With DFT (r2SCAN), we obtain for Sr2Au4In3Ga in P-4m2 a maximum ρλ over the transport axes of 36.5 ×10⁻¹⁶ Ω m².
Calculations on BiPdPtO6 in P-31c with DFT (r2SCAN) yield a maximum ρλ over the transport axes of 47.9 ×10⁻¹⁶ Ω m².